Simulation summary

[r2SCAN meta-GGA] BV2 (P-3m1, #164): bulk modulus K = 194 GPa
[DFT-LDA] ordered Cs0.75Rb0.25F (Pm-3m, #221): bulk modulus K = 35 GPa
[GGA-PBEsol] ordered ZnSe0.5Te0.5 (P-4m2, #115), -3.6% biaxial strain in the (001) plane: bulk modulus K = 66 GPa
[PET-OMAD-S (machine-learned potential)] zinc oxide (ZnO) (F-43m, #216), at 3 GPa: bulk modulus K = 156 GPa; vs experiment: ZnO (wurtzite, P63mc) at ambient pressure: bulk modulus 139 GPa (low-temperature limit)
[GGA-PBEsol] beryllium cadmium telluride (Be3CdTe4) (P-43m, #215): bulk modulus K = 55 GPa
[GGA-PBEsol] chalcopyrite Ga0.5Al0.5As (I-42d, #122): bulk modulus K = 71 GPa
[PET-OMAD-S (machine-learned potential)] ordered Al0.25Ga0.75P (P-43m, #215): bulk modulus K = 80 GPa
[MACE-MPA-0 (machine-learned potential)] TiAgGa2 (P3m1) (remark: doubtful: the cell is unstable against strain in DFT): bulk modulus K = 81 GPa
[PET-OMAD-S (machine-learned potential)] ordered Ge0.25Si0.75 (R3m, #160): bulk modulus K = 82 GPa
[PET-OMAD-S (machine-learned potential)] hafnium molybdenum carbide (HfMoC) (P3m1, #156): bulk modulus K = 204 GPa
[GGA-PBEsol] TaNb2C3 (P-3m1): bulk modulus K = 328 GPa
[DFT-LDA] Li2AuIn intermetallic (F-43m, #216): bulk modulus K = 71 GPa